Simulation summary

According to r²SCAN+rVV10, Ca4InSnP2 (space group Amm2) has a volume of 28.2 Å3/atom.
According to r²SCAN+U, Ti3V2W(PO4)6 (space group R3) has an n-type DOS effective mass of 17 m0, a Nc at 300 K of 1.8e+21 cm⁻³, a spacing of the two lowest conduction bands in the spin channel of the CBM of 0.06 eV, an energy distance to the bottom of the conduction band of opposite spin of 0.06 eV, an effective hole mass for density of states calculations of 11 m0 and a valence-band effective DOS at 300 K of 8.6e+20 cm⁻³.